## Al2 Mo4 Ta1 W1 (R-3m, rhombohedral)
r2SCAN results
density of states within about 0.2 eV of the Fermi energy: 0.847 states/eV per atom

## B2 Rh5 Sc2 Zn1 (P4/mbm, tetragonal), Se substitutional on B (SeB), site fraction 1/8
SOGGA11 results
density of states within about 0.4 eV of the Fermi energy: 0.351 states/eV per atom